[r²SCAN] Sn5Te6 (C2/m): volume = 33.0 Å³ per atom
[r²SCAN+SOC] ZrVAg (P4/nmm), (100) surface, 10.7 Å film: calculated band gap = 0.00 eV
[PBEsol] Nb2WMo8 (C2/m), (100) surface, 7.8 Å film: surface energy = 3.31 J/m²
[LDA] InZr3 (P63/mmc), (10-10) surface, 10.8 Å film: work function = 3.71 eV
[HSE06] L10 IrNb, Zr_Nb center, 1 in 16: density of states within about 0.4 eV of the Fermi level = 0.652 states/eV per atom
[r²SCAN] RhYSb (F-43m), (1 1 0) surface, 11.4 Å film: density of states within about 0.2 eV of the Fermi level = 0.725 states/eV per atom
[rVV10] Zr2IBr5 (Amm2), V_I^× center, 32-atom cell: density of states within about 0.4 eV of the Fermi level = 0.718 states/eV per atom
[PBEsol] CoMoNb2 (Fm-3m): elastic constant C12 = 159.3 GPa, elastic constant C44 = 80.92 GPa, largest spin moment on one atom = 0.995 μB, Poisson's ratio (Hill average) = 0.330, longitudinal speed of sound in a polycrystal = 5.940 km/s, transverse speed of sound in a polycrystal = 2.992 km/s
[PBEsol] RuLaNAs (P4/nmm): density of states within about 0.4 eV of the Fermi level = 0.443 states/eV per atom
[r²SCAN+D3(BJ)] Bi3SbP4S4 (P1): mean electron mass = 0.24 electron masses
[r²SCAN] ZrPbTl2S4 (C2/c), H_i^× center, 32-atom cell, from the pure elements: defect formation energy = 1.74 eV
[PBEsol] Ni4CeMg (F-43m), Ca_Mg center, 1 in 8: lattice constant a = 6.943 Å, mean distance from the doped site to its 16 nearest neighbours = 2.944 Å, change in volume per atom = 0.735 %
[HSEsol] Ge4S2SeTe (R3m): calculated smallest direct gap = 0.880 eV, hole mass (harmonic mean over directions) = 0.401 m_e
[PBEsol] AlZnCu4 (C2/m), Cd_Zn center, 1 in 6: substitution energy = 0.68 eV
[MACE-MPA-0 (machine-learned potential)] CsRb2MgBr5 (Immm), (100) surface, 5.2 Å film: surface energy = 0.11 J/m²
[PBEsol] PtSc6Se5 (C2/m), V_Se^× center (site 3 of 3), 36-atom cell: density of states within about 0.4 eV of the Fermi level = 0.549 states/eV per atom
[BLYP] chalcopyrite GaAgTe2: calculated gap between filled and empty levels = 0.118 eV
[r²SCAN] YSn3, (111) film, about 11 Å thick, with Ga for the outermost Sn: calculated band gap = 0.00 eV
[vdW-DF2] AlZnZr2, (100) surface slab, about 11 Å thick ({110} on the underlying tetragonal axes), with In for the outermost Al: work function = 4.15 eV
[PET-MAD-S 1.6+D3(BJ) (machine-learned potential)] Ga2InAs3 (Pmm2), Ga_In^× center, 24-atom cell, from the pure elements: defect formation energy = -0.18 eV
[HSE06] AlGa4La (Cmcm), (1 1 0) surface, 12.9 Å film (remark: doubtful): density of states within about 0.2 eV of the Fermi level = 0.295 states/eV per atom
[PET-OMAD-S+D3(BJ) (machine-learned potential)] Zn4Hg2S3Se3 (P1), Cd_Zn center (site 2 of 4), 1 in 8: substitution energy = 0.30 eV
[vdW-DF-C09] CoHfSi (Pnma), (0 1 0) surface, 5.7 Å film (remark: doubtful: it includes the strain energy of another functional's geometry): surface energy = 2.94 J/m²
[HSE06] MgSiPAs (I212121), Sb_As center, 1 in 10: calculated widest gap near the Fermi level = 1.837 eV, calculated gap between filled and empty levels = 1.837 eV
[PET-OMat-S (machine-learned potential)] SnGa4Mg2GeN8 (Amm2): volume = 12.5 Å³ per atom
[AM05] CsPbIrH6 (P3m1), neutral Pb vacancy, 72-atom cell, from the pure elements (remark: doubtful: it includes the strain energy of another functional's geometry): defect formation energy = 1.81 eV
[r²SCAN] Zn2Co2Cr (I4/mmm), H_i^× center, 25-atom cell: largest shift of a host atom = 0.195 Å
[r²SCAN+D3(BJ)] Ca2MgAsSb (Cmc21), (100) surface, 4.4 Å film: surface energy = 0.88 J/m²
[HSE06] Ga3InLa4O12 (P-1): energy of formation = -2.79 eV per atom
[r²SCAN+rVV10] Al4CuPdSc2 (Amm2), (0 1 0) surface, 10.3 Å film: surface energy = 1.89 J/m²
[r²SCAN] CuNiCo4 (P3m1), (11-20) surface, 4.9 Å film: surface energy = 2.41 J/m²
[r²SCAN+SOC] Zn4Mg6Sr (P-6m2): calculated band gap = 0.00 eV